First-principles data

## Hf2SiO6 [I-42m]
PBE0 results
computed direct band gap: 6.26 eV
density ρ: 7.94 g/cm³
energy relative to competing phases: 260 meV/atom

## TlCdBr3 [Pnma]
r2SCAN+rVV10 results
density ρ: 6.28 g/cm³
energy relative to competing phases: -16 meV/atom
cohesion energy: 2.66 eV atom⁻¹

## CoWCl5 [C2/m], element: W
r2SCAN+U (U by linear response) results
r2SCAN+U band gap (own U, no V): 3.29 eV

## Ca2FeTeCl4 [P-3m1]
r2SCAN+U+rVV10 results
highest magnetic moment on any atom: 3.32 μ_B
magnetization: 0.00 T
abs((N_↑ − N_↓)/(N_↑ + N_↓)) at EF: 0.0 %
energy change from FM to the most stable non-FM ordering: -101 meV per magnetic atom

## Hf2O(BO3)2 [Immm]
DFT (PBE) results
enthalpy of formation: -2.83 eV atom⁻¹

## Li3Mo2N4 [Pmc21]
DFT (r2SCAN) results
density ρ: 5.36 g/cm³
cohesion energy: 4.65 eV atom⁻¹
N(EF): 0.26 per eV per atom

## IrBe [Pm-3m]
DFT (r2SCAN) results
shear modulus: 143 GPa
modulus of elasticity in tension: 364 GPa

## LiPd2Cu [Fm-3m]
DFT (PBE) results
computed E_gap: 0.00 eV

## SrReO3 [Pnma]
DFT (r2SCAN) results
highest magnetic moment on any atom: 1.18 μ_B
magnetization: 0.00 T
energy change from FM to the most stable non-FM ordering: -423 meV per magnetic atom

## Sr3Ag2Zn4Ga6 [I4/mmm]
DFT (PBE) results
density ρ: 5.99 g/cm³
energy relative to competing phases: 7 meV/atom
cohesion energy: 2.35 eV atom⁻¹
N(EF): 0.42 per eV per atom

## Na2Mg(N3)4 [P2/m]
hybrid DFT (HSE06) results
computed E_gap: 4.71 eV

## PdCl2 [C2/c]
r2SCAN+rVV10 results
density ρ: 4.28 g/cm³
energy relative to competing phases: 31 meV/atom
cohesion energy: 3.04 eV atom⁻¹
expt.: PdCl2 (phase not stated): cohesive energy 2.83 eV per atom (heats of formation); PdCl2 (rhombic, Pnnm): density 4 g/cm³

## K2PtCl6-type Tl2ZrCl6
hybrid DFT (HSE06) results
computed direct band gap: 4.69 eV

## Mg4TiSi3O12 [P1]
hybrid DFT (HSE06) results
computed direct band gap: 5.93 eV
density ρ: 3.32 g/cm³
energy relative to competing phases: 40 meV/atom

## YRhIn [P-62m]
DFT (r2SCAN) results
enthalpy of formation: -0.83 eV atom⁻¹

## Ni2VSe4 [Cm]
DFT (r2SCAN) results
highest magnetic moment on any atom: 1.42 μ_B
magnetization: 0.13 T
abs((N_↑ − N_↓)/(N_↑ + N_↓)) at EF: 53 %